DFT results

the WC-type MoP(10-11)/wurtz-stannite Cu2CdSiSe4(110) interface was studied in r²SCAN+rVV10 (remark: this method failed a lab check: work of separation), where its work of separation equals 1.42 J/m^2. Within r²SCAN+rVV10 with HSE06 band edges, P-6m2 WN(0001) on Fddd Ag2SO4(001) (remark: this method failed a lab check: a barrier's change between two metals on one substrate) is found to have an electron Schottky barrier of 1.29 eV and a hole Schottky barrier of 1.88 eV. the γ′-Cu3Al(100)/tetragonal YPO4(110) interface was studied in r²SCAN+rVV10, where its shortest interatomic distance across the interface equals 1.93 Å and its dipole-induced potential shift at the interface equals 0.80 eV. Within r²SCAN+rVV10, the hexagonal Ti2AlC(0001)/tetragonal YB4(100) interface is found to have a work of separation of 3.14 J/m^2, a shortest interatomic distance across the interface of 2.31 Å and an interfacial contact potential of 1.05 eV. Within r²SCAN, Zn substituting for Al or Ga at the Al0.25Ga0.75As/GaAs(001) interface (0.78 x 10^14 cm^-2) is found to have a segregation energy E_seg from the GaAs interior of 0.02 eV and a segregation energy E_seg from the Al0.25Ga0.75As interior of -0.07 eV. Within r²SCAN+rVV10, Tl(0001) on MgO(110) (rock salt structure) is found to have an interfacial distance of 2.52 Å. a Ga0.75In0.25P/Ga0.9375Al0.0625As heterostructure grown on Ga0.75In0.25P(110) was studied in HSE06 + SOC, where its conduction-band offset (second layer minus the first layer) equals -0.135 eV, its valence-band offset (first layer minus the second layer) equals -0.563 eV, its calculated band gap Eg of the first layer equals 2.178 eV and its calculated band gap Eg of the second layer equals 1.480 eV. B in place of Ge at the interface of NiGe(010) on Ge(001) (0.78×10¹⁴ per cm²) was studied in r²SCAN (remark: an idealized interface; this method failed its lab check), where its segregation energy relative to bulk germanium equals -0.63 eV and its segregation energy E_seg from the NiGe interior equals -0.80 eV.